Simulation summary

Formula, Space group, Case, Functional, Remark, Result
monoclinic CsHSO₄, No. 14, "N atom occupying an O lattice site (N_O) (site 3 of 4), substituted fraction x = 1/16", PBE+D3(BJ), -, net spin magnetization integrated over the cell 1 μ_B; largest atomic spin magnetic moment 0.517 μ_B
hexagonal TaSiC₂, No. 186, "(112̄0) surface plane, slab thickness = 6.4 Å", DFT (PBEsol), -, surface formation energy 2.05 J m-2
Hf2V2CN3, C2/m, "(010) surface, 4.6 Å film", r2SCAN meta-GGA, doubtful: it includes the strain energy of another functional's geometry, surface formation energy 2.86 J m-2
cubic Hg₄Te₃S, No. 215, -, PET-OMat-S+D3(BJ) (machine-learned potential), -, highest Gamma-point phonon wavenumber of the calculated cell 214.1 cm⁻¹; energy relative to the composition-weighted average of HgTe and HgS in their F4̄3m forms 13.59 meV/atom